Calculated properties

DFT (r2SCAN) predicts that ZrPtAl in #189 has a square root of the per-axis mean-square displacement (MSD) of Zr at 298 K of 0.074 angstrom, a square root of the per-axis mean-square displacement (MSD) of Pt at 298 K of 0.073 angstrom and a square root of the per-axis mean-square displacement (MSD) of Al at 298 K of 0.077 angstrom. r²SCAN+rVV10 gives WMoTe2S2 in #187 (600 K) a percentage ratio of third-order to harmonic forces under classical thermal sampling of 19, a Γ_4ph as a percentage of Γ_total for heat-carrying phonons of 10 and a percentage of lattice thermal conductivity from wave-like tunnelling of 0.00. DFT (r2SCAN) predicts that ordered RuAs1.5P0.5 in #6 has an effective e33 along the optimum direction of 0.15 C/m2, a max. longitudinal piezo coefficient d of 0.5 pC/N, a highest piezoelectric d constant for shear deformation of 1.1 pC/N, a magnitude of the hydrostatic piezoelectric coefficient dh of 0.4 pC/N, a maximum longitudinal piezoelectric voltage coefficient g33* of 1.9 mV m/N and a maximum k_t² of 0.0 %. r²SCAN and r²SCAN+rVV10 predicts that Tl2ZrSe3 in #11 has a high-frequency dielectric constant of 9.96, an ionic part of the relative permittivity of 18.3, a refractive index (RI) of 3.16, a birefringence δ of 0.151, a normal-incidence reflectance below the band gap of 0.269 and an αe of 30.0 Å³ per formula unit. r²SCAN+SOC predicts that Pd2Sb in Cmc21 (remark: The undoped crystal's own electrons and holes change the coefficient by 10 μV/K or more up to 10²¹ per cm³ at 300 K, up to 10²¹ at 600 K and up to 10²¹ at 900 K, and the second set's often at heavier doping and lower temperature too. Those values, of which some even have their sign reversed, hang on the overlap, and on giving electrons and holes the same relaxation time. HSE06 gives these bands no gap) has an undoped Seebeck coefficient at room temperature of -2 uV/K, an undoped Seebeck coefficient at 600 K of 2 uV/K and an undoped Seebeck coefficient at 900 K of 7 uV/K. DFT (r2SCAN) predicts that Ba3Ga2N4 in #52 (300 K) has a κph ∥ a of 1.6 W/mK, a lattice thermal conductivity along the b axis of 3.1 W/mK and a c-axis phonon thermal conductivity kph of 1.4 W/mK. r²SCAN+rVV10 and r²SCAN gives MgZnTe2 in Pmn21 a frequency of the strongest IR mode of 246 1/cm, an IR intensity of the most intense mode of 180 km/mol, a total integrated IR intensity of 802 km/mol and a highest longitudinal-optic (LO) polar mode frequency of 294 1/cm. DFT (r2SCAN) predicts that Sr4GaRuO8 in #65 (600 K) has a lattice thermal conductivity along the a axis within a single 100 nm grain of 2.3 W/mK, a lattice thermal conductivity κL of an individual 100 nm crystallite along the b axis of 1.9 W/mK and a lattice contribution to the thermal conductivity along c within one grain of size 100 nm of 2.3 W/mK. DFT (r2SCAN) predicts that matlockite-type CaHCl (300 K) has a phonon frequency below which 50% of the heat is carried of 121 1/cm and a phonon frequency below which 90% of the heat is carried of 185 1/cm. DFT (r2SCAN) predicts that YZnGe in #194 has a temperature coefficient of resistance (TCR) at room temperature of 0.36 % per K, a 77 K resistivity of 5.1 μΩ-cm, an electrical resistivity ρ at room temperature of a 8 nm wire oriented along the most favourable of the three axes of 55 μΩ-cm, a current-weighted average electron MFP ⟨ℓ⟩ at room temperature of 13 nm, a τ_Drude (300 K) of 22 fs and a carrier thermal conductivity at room temperature according to the Wiedemann–Franz law of 24 W/mK. r²SCAN+rVV10 predicts that ordered Ba0.2Sr0.8S in #71 has an average on-site force constant of Ba of 94 N/m, an average on-site force constant of Sr of 81 N/m and an average on-site force constant of S of 77 N/m. DFT (r2SCAN) predicts that Zr2FeNiSb2 in #160 (remark: signs depend on the cell's orientation) has a d15 of 3.1 pC/N, a d22 of 3.2 pC/N, a d31 of 1.1 pC/N and a d33 of -1.2 pC/N. r²SCAN+SOC gives BaAg2SnSe2S2 in C2 (remark: The undoped crystal's own electrons and holes change the coefficient by 10 μV/K or more up to 10¹⁸ per cm³ at 900 K, and the second set's often at heavier doping and lower temperature too. Those values hang on the gap, and on giving electrons and holes the same relaxation time. r2SCAN usually makes a gap too narrow. HSE06 gives these bands a gap of 1.14 eV) an intrinsic σ/τ at room temperature of 5.7e-06 ×10¹⁸ per Ω m s, an intrinsic σ/τ at 600 K of 0.0064 ×10¹⁸ per Ω m s and an intrinsic σ/τ at 900 K of 0.083 ×10¹⁸ per Ω m s. DFT (r2SCAN) predicts that Y3Ag2Al7 in #166 (remark: without LO-TO splitting) has an ω_max(Γ) of 407 1/cm. r²SCAN+U and HSE06 predicts that 9R-CsNiF3 has a highest longitudinal-optic (LO) polar mode frequency of 460 1/cm. DFT (r2SCAN) predicts that BaMn2O4(O2)2 in #70 (remark: without LO-TO splitting) has an ω_max(Γ) of 1142 1/cm. DFT (r2SCAN) gives BaMo2O5(SeO3)2 in #36 a single-crystal elastic constant C11 of 147 GPa, a single-crystal elastic constant C12 of 49.6 GPa, a single-crystal elastic constant C13 of 50.2 GPa, a single-crystal elastic constant C22 of 64.7 GPa, a single-crystal elastic constant C23 of 29.3 GPa and a single-crystal elastic constant C33 of 68.5 GPa. r²SCAN+rVV10 and HSE06 predicts that MnPt3O8 in #166 has a highest longitudinal-optic (LO) polar mode frequency of 667 1/cm. r²SCAN+rVV10 gives BaGeSe3 in Cmce a barium phonon band centre of 69 1/cm, a germanium phonon band centre of 201 1/cm and a selenium phonon band centre of 129 1/cm. r²SCAN+U and HSE06 predicts that CrNb3(PO4)6 in R3 has a low-frequency dielectric constant of 10. DFT (r2SCAN) predicts that ZnPdO3 in #148 (300 K) has a phonon frequency below which 50% of the heat is carried of 65 1/cm and a phonon frequency below which 90% of the heat is carried of 168 1/cm. DFT (r2SCAN) gives La5B4N9 in #57 (600 K) a κ_lat of 1.2 W/mK, an isotopically pure lattice thermal conductivity of 1.2 W/mK, a lattice thermal conductivity including grain-boundary scattering (100 nm grains) of 1.1 W/mK, a thermal diffusivity of the lattice of 0.44 mm²/s, a constant-volume heat capacity of 2.70 MJ/(m³ K) and a heat-capacity-weighted mean anharmonic linewidth relative to frequency (%) of 4.8. r²SCAN+SOC predicts that Sn6SiO8 in #216 has an intrinsic σ/τ at 900 K of 0.00043 ×10¹⁸ per Ω m s. DFT (r2SCAN) predicts that Cu2CdSiS4 in I-42m (at 600 K) has a κ_lat of 1.9 W/mK, an isotopically pure lattice thermal conductivity of 2.0 W/mK, a lattice thermal conductivity including grain-boundary scattering (100 nm grains) of 1.2 W/mK, a thermal diffusivity of the lattice of 0.93 mm²/s, a constant-volume heat capacity of 2.10 MJ/(m³ K) and a heat-capacity-weighted mean anharmonic linewidth relative to frequency (%) of 7.6.